Calculated properties

Crystal, Space group, System, Functional, Remark, Result
CoSn2, "I4/mcm, #140", "substitutional Bi impurity at the Co site (BiCo), 1 in 8", LDA, doubtful: it includes the strain energy of another functional's geometry, ΔE_sub 2.99 eV
BeCu2I4(101) surface, "I-42m, #121", 21.0 Å film, HISS+SOC, -, E_vac − E_CBM 2.27 eV